Computed values

Within r2SCAN, La4N2S3 (Pnnm, #58) (T = 300 K) is found to have an a-axis lattice thermal conductivity of a single 100 nm grain of 1.5 W m⁻¹ K⁻¹, a lattice thermal conductivity κ_L of an individual 100 nm crystallite along the b axis of 1.5 W m⁻¹ K⁻¹ and an intragrain lattice thermal conductivity along c for a grain size of 100 nm of 4.6 W m⁻¹ K⁻¹.